DFT results

NbWSe<sub>3</sub>Te [P3m1] by rVV10 (remark: without LO-TO splitting) → top zone-centre optical mode 279 cm^-1
A15 V3Ir [Pm-3n] by HISS (remark: without LO-TO splitting) → top zone-centre optical mode 337 cm^-1
InAl<sub>4</sub>P<sub>4</sub>As [R3m] by HSE06 → calculated direct gap E<sub>g</sub>,dir 2.814 eV
MnFe [P-6m2] by r2SCAN → elastic stiffness coefficient c<sub>13</sub> 172.6 GPa, elastic stiffness coefficient c<sub>33</sub> 621.9 GPa, elastic stiffness coefficient c<sub>44</sub> 174.7 GPa, Poisson's ratio from the Hill-averaged bulk and shear moduli 0.271, polycrystalline longitudinal sound velocity 7.745 km/s, polycrystalline shear wave velocity 4.342 km/s
BeZnS<sub>2</sub> [P-4m2], uniaxial strain ∥ [001]: +3%, transverse dimensions constant by PBEsol → strain energy per atom 5.445 meV per atom, stress along the uniaxial loading direction (positive for tension) 3.880 GPa
nickel cyanamide (NiCN<sub>2</sub>) [P-6m2] by BEEF-vdW → maximum atom-resolved spin moment 1.332 μ_B
Cd<sub>4</sub>SeTe<sub>3</sub> [P-4m2] by r2SCAN (remark: without LO-TO splitting) → top zone-centre optical mode 170 cm^-1
TaMo<sub>6</sub> [R-3m], biaxial ε<sub>∥</sub> = +2%, (0001) plane by HSE06 → near-Fermi-level density of states (DOS, window half-width ≈ 0.2 eV) 0.345 states/eV per atom, strain energy per atom 17.13 meV per atom, avg. in-plane stress (+ = tension) 8.712 GPa